Within r²SCAN, tetragonal Ni₂PtFe (P4/mmm) is found to have a volume per atom of 12.3 Å^3/atom.
Within GGA-PBEsol, orthorhombic ScIn₃Bi₂O₄ (Amm2) (remark: doubtful: the cell and its end members may not have kept one structure) is found to have an enthalpy of mixing ΔH_mix from the I4/mmm end members Sc₂BiO₂ and In₂BiO₂ of 7.585 meV atom⁻¹.
monoclinic ordered Sr₂TeBr₀.₅Cl₁.₅ (Cm) was studied in r2SCAN+rVV10, where its ΔHf equals -2.51 eV/atom.
Within GFN1-xTB (tight binding), rhombohedral Pb₃SnTe₄ (R-3m) is found to have a B0 of 100 GPa.
rhombohedral ordered Mg₀.₄Hg₀.₂Zn₀.₄Te (R3m) was studied in r2SCAN+D3(BJ) (remark: doubtful: it includes the strain energy of another functional's geometry), where its ΔHf equals -0.63 eV/atom.
Within r²SCAN, tetragonal Tl₂HSCl (P4mm) is found to have a CBM effective mass of 0.29 m0.
Within DFT-LDA, rhombohedral KCoS₂ (R3m) (remark: doubtful: it includes the strain energy of another functional's geometry) is found to have a ΔHf of -0.85 eV/atom.
Within r²SCAN, orthorhombic Nb₂Mo₂CN₂ (Imm2) is found to have a unit-cell edge length a of 4.337 Å, a cell length b of 4.371 Å, a cell parameter along the c axis of 8.521 Å, a mass density of 8.589 g/cm³ and a mean nearest-neighbour (NN) spacing of 2.142 Å.
Within MS-PBEl, orthorhombic PdNiSi₂ (Pmn2₁) is found to have a near-Fermi-level density of states (DOS, window half-width ≈ 0.2 eV) of 0.290 states/eV per atom.
Within GGA-PBEsol, orthorhombic Li₄Mg₂Cd₂BiSb₃ (Fmm2) (remark: doubtful) is found to have a one-third of the trace of the high-frequency dielectric tensor of 12.80 and a zero-frequency electronic refractive index (directional average) of 3.578.
Ba4SnP (P4/mmm) (on the lattice of Sr4SnP) was studied in MS2, where its near-Fermi-level density of states (DOS, window half-width ≈ 0.2 eV) equals 0.647 states/eV per atom.
Within r²SCAN, AuInSe2 (P1) is found to have an ε(0) of 12.0.